trigonal Al$_2$InB$_3$P$_3$Sb$_3$ (space group P31m)
functional: PBEsol
remark: doubtful
average high-frequency dielectric constant: 11.29
long-wavelength refractive index n$_∞$ averaged over polarisation directions: 3.361

monoclinic Sc$_4$Pd$_2$AgIn (space group C2/m)
functional: SOGGA
mean atomic volume: 18.8 Å³/atom

Sc3Pt2Au (space group P4/mmm), Pd substituting for Pt, 1 in 8
functional: HISS
electronic DOS in a window of about ±0.4 eV centered on the Fermi energy: 0.414 states/eV per atom

orthorhombic TaAu$_5$ (space group Amm2)
functional: LDA
electronic DOS in a window of about ±0.4 eV centered on the Fermi energy: 0.505 states/eV per atom

HMnOCl (space group Cmc21), Zn substituting for Mn, 1 in 8
functional: HSE06
substitution energy E$_{sub}$: 1.12 eV

rhombohedral BaCaBiBr (space group R$\bar{3}$m)
functional: PET-MAD-S 1.6 (machine-learned potential)
bulk modulus B$_0$: 27 GPa

monoclinic Pt$_2$AuZn$_6$ (space group C2/m)
functional: PBEsol
remark: without LO-TO splitting
highest optical phonon frequency at Γ: 196 cm⁻¹

orthorhombic copper zinc silicon selenide (space group Fmm2)
functional: PBEsol
a-axis lattice constant: 7.784 Å
unit-cell parameter b: 7.789 Å
lattice constant c: 10.98 Å
calculated density: 5.350 g cm⁻³
mean nearest-neighbour distance: 2.351 Å
average nearest-neighbor distance around Si (CN = 4): 2.318 Å
experiment: Cu2ZnSiSe4 (orthorhombic wurtz-stannite, Pmn21): density 5.22 g/cm³ (observed)

monoclinic WMo$_2$S$_6$ (space group Cm), two-dimensional (2D) nanosheet, N = 2 layers
functional: mBEEF
remark: doubtful
ionisation energy: 5.89 eV

cubic Au$_{12}$Ge (space group Im$\bar{3}$), (001) slab, 3.8 Å thick film
functional: PET-OMat-S (machine-learned potential)
surface energy: 0.78 J/m2

rhombohedral AuCuSn$_2$ (space group R$\bar{3}$), Li dopant on a Cu site (next to 1 Au, 1 Cu and 6 Sn), sublattice concentration 1/6
functional: PBEsol
electronic DOS in a window of about ±0.4 eV centered on the Fermi energy: 0.343 states/eV per atom

tetragonal CaMnSb$_2$ (space group P4/nmm), (100) slab, 10.7 Å thick film
functional: HSE06
remark: not the ground state; doubtful: it includes the strain energy of another functional's geometry
surface energy: 0.93 J/m2

La2AgCu (space group P4/mmm), (110) surface, 10.5 Å film
functional: r2SCAN
remark: doubtful
electronic DOS in a window of about ±0.2 eV centered on the Fermi energy: 0.979 states/eV per atom

trigonal KNaPH (space group P3m1), (11$\bar{2}$0) slab, 14.9 Å thick film
functional: HSE06
calculated band-gap energy: 1.57 eV

monoclinic RbBeCl$_3$ (space group C2/m), K dopant on a Rb site, sublattice concentration 1/6
functional: evGW0@r²SCAN
calculated largest spacing between adjacent energy levels near the Fermi level: 8.684 eV
calculated energy separation between the highest filled and lowest empty states: 8.684 eV

cubic CuSn$_2$ (space group Fm$\bar{3}$m), (111) slab, 14.8 Å thick film
functional: HSEsol
calculated band-gap energy: 0.00 eV